First-principles data

We ran GGA-PBEsol on the (110) surface of PbSn4Se5 (I4/mmm) (12.0 Å film) and found that its electron affinity (EA) is 3.70 eV.

When a neutral Hg interstitial in Cs2HgGeCl6 (Amm2) (30-atom cell) is calculated with GGA-PBEsol, the maximum displacement of a host atom from its unrelaxed position is 1.024 Å.

We ran GGA-PBE on bismuth replacing germanium (site 2 of 5) in ordered Ge2.5Si0.5N4 (Pm) (1 out of 10) (remark: doubtful) and found that its total magnetization of the cell is 0.497 Bohr magnetons and its maximum spin magnetic moment on a single atom is 0.069 Bohr magnetons.

When ordered LiZn0.5Cd0.5P (P-4m2) is calculated with PET-OMAD-S+D3(BJ) (machine-learned potential), the mean atomic volume is 16.0 Å³ per atom.

We ran r²SCAN on Si6Sn3Ge2C (P3) and found that its shear modulus (VRH average) is 56.32 GPa, its E_VRH is 137.6 GPa, its largest normal-mode wavenumber at the simulation cell's Brillouin-zone center is 647.5 1/cm, its mixing energy relative to Si2SnGe and Si2SnC in the P31m structure is 31.90 meV per atom, its ν_VRH is 0.221 and its longitudinal sound velocity vl (polycrystalline) is 6.004 km s⁻¹.

We ran LDA on the (100) surface of InGaAsSb (Pmm2) (15.3 Å film) and found that its electron affinity (EA) is 4.46 eV.

We ran r²SCAN on Sc substituting for Ca in CaFCl (P63/mmc) (1 in 8) and found that its total magnetization of the cell is 1 Bohr magnetons and its maximum spin magnetic moment on a single atom is 0.524 Bohr magnetons.

When gallium replacing tin in NbSnS4 (P-3m1) (1 out of 4) is calculated with PBE+D3(BJ), the electronic DOS in a window of about ±0.4 eV centered on the Fermi energy is 0.438 states/eV per atom.